Crystal  Symmetry  System  Functional  Quadrupole coupling eQVzz/h of ⁶⁹Ga [MHz]  Net spin on the atom (in its Voronoi cell) [electrons]
IGZO  P2/m, No. 10  Va(In)-H(i) associate, Ga and Zn ordered in rows, charge -1, spin 1/2, on the In site with 6 O at a mean 2.19 Å, about Cs symmetry, nucleus: Ga with 5 O at 1.87 to 2.17 Å, 4.8 Å from the atom with the most spin, mean of 2 alike  DD-PBE0 on HSE06 geometries  8.69  0.000
gallium nitride  -  Fe(Ga)-Va(N) associate, charge +3, spin 5/2, about C3v symmetry, nucleus: Ga with 4 N at 1.94 to 1.96 Å, 4.11 Å from the atom with the most spin, mean of 3 alike  PBEsol on HSE06 geometries  2.94  0.000
β-gallium oxide  -  Cu(Ga), charge 0, spin 1, on the Ga site with 6 O at a mean 2.00 Å, about Cs symmetry, nucleus: Ga with 4 O at 1.83 to 1.87 Å, 3.28 Å from the atom with the most spin  DD-PBE0 on HSE06 geometries  15.5  0.000